Crystal; System; Method; Remark; Isotropic ¹H hyperfine coupling (mean over 10 sites) [MHz]; Isotropic ¹H hyperfine coupling (lowest of 10 sites) [MHz]; Isotropic ¹H hyperfine coupling (highest of 10 sites) [MHz]; Scatter (1σ) of the isotropic ¹H hyperfine coupling (over 10 sites) [MHz]; Isotropic ¹H hyperfine coupling (mean over the 3 sites where it's bonded to 1 In and 1 Zn) [MHz]; Isotropic ¹H hyperfine coupling (mean over the 6 sites where it's bonded to 2 Zn) [MHz]
underdense amorphous InGaZnO4 of density 5.53 g/cm³; "H that isn't a hydroxyl's at interstitial H (charge 0; with a neutral H atom or a hole on O)"; HSE06 on r²SCAN geometries; "a learned potential made the glass; such forms are almost never the stable ones; most sites ionize in HSE06"; 855; 660; 1041; 137; 946; 790